First-principles data

ωB97X-D3(BJ) run on gas-phase ligand exchange between TaF5 and Si2H6 to form TaHF4 and SiH3SiH2F finished: Ta-H distance (new bond, first product) = 1.75 angstrom, BO_Mayer(Ta–H) of the new bond in product 1 = 0.98, first product's Hirshfeld charge on tantalum = 0.94 e, new Si–F bond length in the second product = 1.61 angstrom, Mayer bond order of the new Si-F bond in the second product = 1.06, q(Si) (Hirshfeld, reaction site, second product) = 0.33 e
ωB97X-D3(BJ) run on gaseous TaHF⁺, triplet, cation of: fluorohydridotantalum finished: Ta–H separation = 1.730 angstrom, Ta–F separation = 1.786 angstrom, F–Ta–H angle = 107 °
ωB97X-D3(BJ) run on gaseous TaH2Cl2⁺, singlet, cation of: dichlorodihydridotantalum finished: r(Ta-H) (center to ligand) = 1.736 angstrom, r(Ta-Cl) (center to ligand) = 2.185 angstrom, ∠Cl–Ta–Cl = 115 °, Cl–Ta–H angle = 107 °, ∠H–Ta–H = 113 °